DFT-PBEsol gives TaNbPt₂Pd₈ in C2/m (+4.5% uniaxial strain along [100]) a softest optical mode frequency at q = 0 (negative if unstable) of 54.21 1/cm.
DFT-r2SCAN gives Li2HgSiS2Se2 in Fmm2 a softest optical mode frequency at q = 0 (negative if unstable) of 37.67 1/cm.